ScZr₂O₅Br (#31)
functional: r2SCAN
electronic contribution to the dielectric constant: 4.45

Sr2Cu2Ga (R-3m)
functional: isotropic Eliashberg theory in PBEsol
isotropic Migdal–Eliashberg critical temperature: 0.0 K

Li₂Cu₃Al (#166)
functional: r2SCAN
ρ: 4.56 g/cm3
energy relative to competing phases: 16 meV/atom
atomisation energy per atom: 3.21 eV/atom
density of states at the Fermi level: 0.31 per eV per atom

HfZrTc₄ (#216)
functional: PBEsol+Gutzwiller
DFT+Gutzwiller mass renormalization: 1.06
Sommerfeld coefficient γ per formula unit in the Gutzwiller approximation: 17.6 mJ/(mol K²)
single-component local moment m_rms of the most magnetic site within the Gutzwiller approximation (GA): 1.69 Bohr magnetons

potassium trichloride (#62)
functional: r2SCAN+rVV10
formation energy per atom: -1.3 eV/atom

K5BiWO4 (R-3m)
functional: r2SCAN
ρ: 3.74 g/cm3
energy relative to competing phases: 17 meV/atom
atomisation energy per atom: 4.03 eV/atom

CsInBr₃ (#14)
functional: r2SCAN+rVV10
calculated band gap: 0.9 eV

AcNiSi₃ (#119)
functional: PBEsol
average volume per atom: 18 A^3/atom